Simulation summary

polar orthorhombic (Pca21) Hf0.5Zr0.5O2 with Mg on 3.12% of the cation sites and compensating vacancies on 1.56% of the O sites, (001) film at +2% biaxial strain, one quasi-random Zr16Hf15MgO63 cell, lowest unconstrained path found for polarization reversal in 32 formula units by GGA-PBEsol (remark: not checked against measurements; the path passes a structure below both polar states; its saddle is one of uniform reversal) → switching barrier 15.3 meV per formula unit
polar orthorhombic Hf0.5Zr0.5O2 (space group Pca2₁), (111) thin film, in-plane biaxial strain -3%, one Hf16Zr16O64 quasirandom supercell, homogeneous ferroelectric switching along the Pbcm path in which O²⁻ penetrates the cation planes by DFT-LDA (remark: not checked against measurements) → switching barrier 111.1 meV per formula unit, spontaneous polarization (half the charge switched along c) 64.1 μC/cm²
polar orthorhombic HfO2 (space group 29) with cation-site Sr at 3.12% and compensating O vacancies on 1.56% of the O sublattice, (111) thin film, in-plane biaxial strain -1%, one Hf31SrO63 quasirandom supercell, homogeneous ferroelectric switching along the Pbcm path in which O²⁻ penetrates the cation planes by GGA-PBEsol (remark: not checked against measurements) → switching barrier 156.0 meV per formula unit, energy of the reversed state relative to the start, with the dopants left in place -0.5 meV per formula unit, spontaneous polarization (half the charge switched along c) 64.8 μC/cm²
polar orthorhombic (Pca21) HfO2 with Al on 3.12% of the cation sites, Sc on 3.12% of the cation sites and compensating vacancies on 1.56% of the O sites, stress-free, one quasi-random Hf30AlScO63 cell, lowest unconstrained path found for polarization reversal in 32 formula units by DFT-LDA (remark: not checked against measurements) → switching barrier 54.6 meV per formula unit
Mg and Zr co-doped wurtzite AlN (25% and 25% of cation sites, respectively), zero pressure, single Al24Mg12Zr12N48 SQS realization, uniform (no nucleation or domain walls) switching through the layered hexagonal structure by GGA-PBEsol (remark: not checked against measurements) → switching barrier 23.3 meV per formula unit, energy of the reversed state relative to the start, with the dopants left in place -3.2 meV per formula unit, spontaneous polarization (half the charge switched along c) 95.3 μC/cm²
wurtzite AlN alloyed with Gd at 41.7% of the cation sites, zero pressure, single Al28Gd20N48 SQS realization, uniform (no nucleation or domain walls) switching through the layered hexagonal structure by r2SCAN+rVV10 (remark: not checked against measurements) → switching barrier 199.5 meV per formula unit, energy of the reversed state relative to the start, with the dopants left in place -8.6 meV per formula unit
polar orthorhombic (Pca21) ZrO2 with Ti on 6.25% of the cation sites, (111) film, -2% biaxial strain, Zr30Ti2O64 SQS cell, homogeneous polarization switching with polar and spacer layers interchanged by r²SCAN (remark: not checked against measurements) → switching barrier 28.2 meV per formula unit, energy of the reversed state relative to the start, with the dopants left in place 0.0 meV per formula unit, spontaneous polarization (half the charge switched along c) 56.6 μC/cm²
wurtzite Al0.75Sc0.25N with Y on 2.08% of the cation sites, stress-free, one quasi-random Al35Sc12YN48 cell, uniform polarization reversal through the layered hexagonal structure by r2SCAN+rVV10 (remark: not checked against measurements) → switching barrier 122.8 meV per formula unit, energy of the reversed state relative to the start, with the dopants left in place 8.6 meV per formula unit
wurtzite GaN alloyed with B at 2.08% of the cation sites, stress-free, one Ga47BN48 SQS, most favourable unconstrained ferroelectric reversal path identified in a cell of 48 f.u. by GGA-PBEsol (remark: not checked against measurements) → switching barrier 112.9 meV per formula unit
wurtzite GaN alloyed with La at 16.7% of the cation sites, (0001) film with ε_xx = ε_yy = -1% in the film plane, one Ga40La8N48 SQS supercell, all dipoles reversed together via the layered hexagonal structure by r2SCAN+rVV10 (remark: not checked against measurements) → switching barrier 467.2 meV per formula unit, energy of the reversed state relative to the start, with the dopants left in place 11.1 meV per formula unit, spontaneous polarization (half the charge switched along c) 124.6 μC/cm²
polar orthorhombic (Pca21) Hf0.5Zr0.5O2 with Ti on 3.12% of the cation sites, stress-free, single Zr16Hf15TiO64 special quasirandom structure, collective polarization reversal through the Pbcm intermediate with oxygen crossing the cation planes by DFT-LDA (remark: not checked against measurements) → switching barrier 140.2 meV per formula unit, energy of the reversed state relative to the start, with the dopants left in place 0.0 meV per formula unit, spontaneous polarization (half the charge switched along c) 66.8 μC/cm²
polar orthorhombic Hf0.5Zr0.5O2 (space group 29) with cation-site Ca at 3.12% and compensating O vacancies on 1.56% of the O sublattice, stress-free, one SQS (Zr16Hf15CaO63), homogeneous switching, polar layers become spacers and spacers become polar by HSE06 on r2SCAN+rVV10 geometries (remark: not checked against measurements; the band's highest image may be no saddle; may be too low, as this method's own top may lie elsewhere; another path to the same state is lower) → switching barrier 46.9 meV per formula unit
polar orthorhombic Hf0.5Zr0.5O2 (space group 29) with cation-site Co at 3.12% and compensating O vacancies on 1.56% of the O sublattice, no applied stress, one quasirandom Zr16Hf15CoO63 supercell, single-domain homogeneous reversal by way of the T phase (P4_2/nmc) by r2SCAN+rVV10 (remark: not checked against measurements) → switching barrier 48.4 meV per formula unit, energy of the reversed state relative to the start, with the dopants left in place 10.4 meV per formula unit, spontaneous polarization (half the charge switched along c) 49.7 μC/cm²
Sr-doped ferroelectric ZrO2 (Pca21, 6.25% cation substitution, 3.12% of O sites vacant for charge compensation) with dopants filling adjacent (001) cation planes one after another, uniform switching with interconversion of polar and spacer layers, Zr30Sr2O62 supercell, no external stress by GGA-PBEsol (remark: not checked against measurements) → switching barrier 67.1 meV per formula unit, energy of the reversed state relative to the start, with the dopants left in place 52.1 meV per formula unit, spontaneous polarization (half the charge switched along c) 45.3 μC/cm²
wurtzite AlN alloyed with B at 8.33% of the cation sites, (0001) layer, -2% biaxial strain, one quasi-random Al44B4N48 structure, lowest polarization-inversion path found with no constraint on the path, 48 formula units by DFT-LDA (remark: not checked against measurements) → switching barrier 95.3 meV per formula unit
La–Si co-doped polar o-phase Hf0.5Zr0.5O2 (Pca2_1) with La on 6.25% and Si on 3.12% of cation sites, compensated by vacancies on 1.56% of O sites, stress-free, one SQS (Zr15Hf14La2SiO63), homogeneous switching, polar layers become spacers and spacers become polar by r²SCAN (remark: not checked against measurements; includes an atom's hop to another site) → switching barrier 50.5 meV per formula unit, energy of the reversed state relative to the start, with the dopants left in place 10.7 meV per formula unit, spontaneous polarization (half the charge switched along c) 46.8 μC/cm²
polar orthorhombic (Pca21) ZrO2 with Y on 6.25% of the cation sites and Nb on 6.25% of the cation sites, stress-free, one quasi-random Zr28Y2Nb2O64 cell, lowest unconstrained path found for polarization reversal in 32 formula units by r²SCAN (remark: not checked against measurements; its saddle is one of uniform reversal) → switching barrier 26.1 meV per formula unit
wurtzite AlN alloyed with Lu at 33.3% of the cation sites, zero pressure, single Al32Lu16N48 SQS realization, uniform (no nucleation or domain walls) switching through the layered hexagonal structure by r²SCAN (remark: not checked against measurements) → switching barrier 177.6 meV per formula unit, energy of the reversed state relative to the start, with the dopants left in place 2.0 meV per formula unit, spontaneous polarization (half the charge switched along c) 109.3 μC/cm²
wurtzite GaN, stress-free, uniform polarization reversal through the layered hexagonal structure by r²SCAN (remark: not checked against measurements) → switching barrier 495.4 meV per formula unit
wurtzite AlN alloyed with Sc at 33.3% of the cation sites, (0001) film with ε_xx = ε_yy = -1% in the film plane, one Al32Sc16N48 SQS supercell, all dipoles reversed together via the layered hexagonal structure by r²SCAN (remark: not checked against measurements) → switching barrier 310.7 meV per formula unit, energy of the reversed state relative to the start, with the dopants left in place 1.3 meV per formula unit
wurtzite Al0.67Sc0.33N with Y on 8.33% of the cation sites, (0001) film at 0% biaxial strain, one quasi-random Al28Sc16Y4N48 cell, uniform polarization reversal through the layered hexagonal structure by GGA-PBEsol (remark: not checked against measurements) → switching barrier 179.3 meV per formula unit, energy of the reversed state relative to the start, with the dopants left in place 3.9 meV per formula unit
V,N-codoped polar orthorhombic HfO2 (Pca2₁) with V on 6.25% of cation sites and N on 3.12% of anion sites, stress-free, one Hf30V2O62N2 SQS, most favourable unconstrained ferroelectric reversal path identified in a cell of 32 f.u. by r²SCAN (remark: not checked against measurements; the saddle is unconfirmed) → switching barrier 39.5 meV per formula unit
polar orthorhombic HfO2 (space group Pca2₁), (011) film, -1% biaxial strain, homogeneous switching via Pbcm with O crossing the cation planes by GGA-PBEsol (remark: not checked against measurements) → switching barrier 171.5 meV per formula unit, spontaneous polarization (half the charge switched along c) 66.8 μC/cm²
Y–Ce co-doped polar o-phase ZrO2 (Pca2_1) with Y on 12.5% and Ce on 6.25% of cation sites, compensated by vacancies on 3.12% of O sites, stress-free, one Zr26Y4Ce2O62 SQS, most favourable unconstrained ferroelectric reversal path identified in a cell of 32 f.u. by HSE06 on r2SCAN+rVV10 geometries (remark: not checked against measurements; the polar phase is strongly distorted) → switching barrier 8.1 meV per formula unit